| Formula | Case | Method | Remark | Result |
|---|---|---|---|---|
| cobalt cluster (4 atoms) on SiO2 (α-cristobalite, (101) surface, 4.9 Si-CH3 per nm²) | minimum-energy configuration found, non-reacted with the surface | HSE06+D3(BJ)//r2SCAN+rVV10 | the same calculation in r2SCAN+rVV10 missed its lab check; rests on an intact structure that is metastable against reacting with the surface | cohesive energy per atom of the adsorbed cluster, including its bonding to the surface, vs. free atoms (positive = bound) 1.29 eV; fragmentation energy, N → 2 + 2 atoms, both fragments adsorbed 1.06 eV |
| Si2Cl6 on an initially clean, non-crystalline InGaZnO4 surface | not dissociated, surface concentration 0.86E14 cm-2 | r2SCAN+rVV10 | one small patch, and a learned potential made the glass; at best metastable, as a reacted form is lower in r2SCAN+rVV10 | distortion energy of the surface on adsorption 0.88 eV; adsorbate preparation energy 3.11 eV; interaction energy between the distorted adsorbate and distorted surface -5.99 eV; nonlocal vdW term of the adsorption energy -0.64 eV |
| amorphous HfO2 with 6.7 OH per nm² | tetrakis(tert-butoxo)hafnium adsorbed on a full inhibitor layer of trimethoxy(propyl)silane (bound by Si(nPr)(OMe)3 + H* → SiC5H13O2* + CH4O; 2.5 per nm²), 1.19 nm² cell | transition-state theory on HSE06-D3(BJ)//r2SCAN+rVV10 | not checked against measurements; crowded by its periodic images; one patch of a glass that a learned potential made; with estimated vibrations | log10 of the molecular desorption rate constant in s⁻¹ at 150 °C 10.9; log10 of the molecular desorption rate constant in s⁻¹ at 250 °C 12.8 |
| Ru(0001) (clean surface) | reaction C5H14NSi* + NH3 → SiMe3(NMe2) + NH2* at a full inhibitor layer of (dimethylamino)trimethylsilane (bound by SiMe3(NMe2) → SiC5H14N* + ½ H2; 1.9 per nm²), 1.57 nm² supercell, gas pressure 10 Pa | transition-state theory on optB88-vdW//r2SCAN+rVV10 | r2SCAN+rVV10 missed its lab check on layers' densities and losses | Arrhenius parameter Ea for the rate constant from the adsorbed state at 250 °C 1.31 eV; log10[k(250 °C)/s⁻¹] for the adsorbed precursor state reacting 0.8; log10(k_−1/s⁻¹) for the reverse step at 250 °C 1.3; Arrhenius activation energy for desorption of the gaseous product at 250 °C 0.90 eV; log10 of the desorption rate constant of the gaseous product in s⁻¹ at 250 °C 10.4; base-10 logarithm of the reactive sticking coefficient, 250 °C -9.9 |
| clean Si(001)-2×1 | reaction Si3H8(g) → SiH(SiH3)2* + H* (dissociative adsorption) at neighbouring atoms of two dimers in one row (bare Si and bare Si), 2.36 nm² cell | RPBE//r2SCAN+rVV10 | not checked against measurements | adsorption energy before reaction, E(adsorbed) − E(separated) 0.14 eV |